compound & symmetry & functional & result \\
\hline
ZrY$_3$O$_6$ & P2$_1$/m & r2SCAN & magnetization M 0.00 μB/atom \\
Nb$_3$Se$_2$ & I4/mmm & rev-vdW-DF2 & crystal density 7.45 g cm⁻³; energy above the convex hull of competing phases 23 meV per atom; density of states at the Fermi level 0.40 per eV per atom \\